* Ir1 Mn5(10-10) slab [P-62m, #189], d_slab = 3.8 Å: DFT (r2SCAN) (remark: doubtful) calculated E_gap 0.00 eV
* Au1 Te4 Y5, (001) film, with a thickness of about 9 Å, orientation given in the ordered crystal's own axes: hybrid DFT (HSE06) calculated E_gap 0.00 eV
* Mg1 Pb1 S2(100) slab [C2/m, #12], d_slab = 14.0 Å: hybrid DFT (HSE06) calculated E_gap 1.81 eV
* Cu2 La3 Ni7(100) slab [C2/m, #12], d_slab = 8.2 Å: hybrid DFT (HSE06) calculated E_gap 0.00 eV
* As7 Mg4 P1 [P1, #1]: hybrid DFT (HSE06) calculated E_gap 1.83 eV
* Al1 Ni1 Pd1 Rh1 [F-43m, #216]: HSE12s calculated E_gap 0.00 eV
* Ag7 Au2 Ga2(010) slab [C2/m, #12], d_slab = 8.0 Å: HSEsol calculated E_gap 0.00 eV
* Cs5Na3Te8 [Cm]: hybrid DFT (HSE06) (remark: doubtful: the cells may differ in a second way, such as a distortion that only some of them made, so their differences needn't come from the stated change) calculated E_gap 1.57 eV
* Cd4 S1 Se3 [P-43m, #215]: DFT (r2SCAN) calculated E_gap 1.11 eV
* β-TiCu4(100) slab, d_slab = 6.7 Å: HISS calculated E_gap 0.00 eV
* As4 Ga4 In1 Sb1 [Imm2, #44]: HSE12 calculated E_gap 0.93 eV
* MgSc2In [Pmmm], (110) surface, 10.3 Å film: hybrid DFT (HSE06) calculated E_gap 0.00 eV